Ga7YP8 (P3m1) by DFT-PBEsol => formation energy -0.4 eV/atom
FePd3B2 (Fmm2) by SevenNet-l3i5 (machine-learned potential) (remark: not the ground state) => formation energy -0.1 eV/atom